Calculated properties

According to r²SCAN+rVV10//rev-vdW-DF2, cyclo[CCHCHCHCH](ad) → CHCHCHCHC(ad) on PtSi(011) (Si-terminated, axes b < a < c) (remark: the same calculation in rev-vdW-DF2 missed its lab check) has an intrinsic activation energy of the surface step, from the adsorbed reactant of 2.19 eV. According to RPBE on rescaled r²SCAN geometries, an excess oxygen atom in a-W4N (not ZPE-corrected, mean across cells) (remark: not checked against measurements; for H in metallic glasses such barriers are mostly above the measured ones; a learned potential made the glass) has an overall activation barrier per atom for permeation from triplet O2 in the gas phase of -0.17 eV.